Task: estimate the r2SCAN+rVV10 result for an individual aluminum atom adsorbed on the (110) surface of molybdenum under an equibiaxial compressive strain of 1.5%.
Answer: adatom–Mo bond length (shortest) at the most stable site 2.55 Å, adsorption height at the most stable site, measured from the clean surface's topmost atom 1.96 Å, QTAIM (Bader) charge at the minimum-energy site 0.60 e and adatom spin moment magnitude (Hirshfeld) at the preferred adsorption site 0.00 μB